Simulation summary

[GAM] ScRuCoIn [F-43m]: N(E) within ~0.2 eV of EF = 1.306 states/eV per atom, average electron speed at the Fermi level = 2.207 10⁵ m/s, isotropic shear modulus μ (Hill approximation) = 70.29 GPa, E_Hill = 178.5 GPa, C11 = 199.5 GPa, C12 = 94.13 GPa
[rVV10] WOF4 [I4]: E_form = -2.72 eV atom⁻¹; vs experiment: WOF4 (C2/m): formation enthalpy -1407 kJ/mol, or -2.43 eV/atom (298 K)
[DFT-PBEsol] Ba3Zn2P4 [C2/m]: E_form = -0.88 eV atom⁻¹
[DFT-HSE06] Mg6S2Te3Se [P1]: volume = 28.3 Å3/atom